DFT results

| crystal | symmetry | theory | result |
|---|---|---|---|
| Rb2TcBr6 | Fm-3m | r2SCAN+rVV10 shifted to the HSE06 gap | direct optical absorption coefficient α at λ = 589 nm 0.00 per μm; ideal PCE at 0.5 μm absorber thickness (direct transitions only) 6.1 % |
| MgMnSe2 | P4/mmm | r²SCAN | V/N 20.2 Å3/atom |
| YFeBN | P4/nmm | r²SCAN | reflectance dip wavelength 560 nm; reflectance at the local minimum of the reflection spectrum 37 % |
| KIn2PuI6 | R3 | r2SCAN+rVV10 shifted to the HSE06 gap | n∞ 2.06; optical dielectric constant 4.23; real part of the complex refractive index at 589 nm 2.21; birefringence Δn at long wavelengths 0.045; birefringence (λ = 589 nm) 0.119; lowest photon energy with direct absorption coefficient α_dir ≥ 1 μm⁻¹ 2.18 eV |
| RbLiCrO4 | P31c | r²SCAN | electron effective mass 11.00 m_e |
| La3Zn | Immm | r²SCAN | ΔEf -0.16 eV/atom |
| CaAg2PuS4 | I-4m2 | r²SCAN | electron occupation of the 4d subshell per silver atom 9.8; Ag 4d-band center vs. EF (occupied states) -3.65 eV; electron occupation of the 6d subshell per plutonium atom 2.3; electron occupation of the 5f subshell per plutonium atom 5.2; Pu 5f-band center vs. EF (occupied states) -1.63 eV; electron occupation of the 3p subshell per sulfur atom 4.8 |
| BaPtF | R-3m | r²SCAN | electron effective mass 0.38 m_e |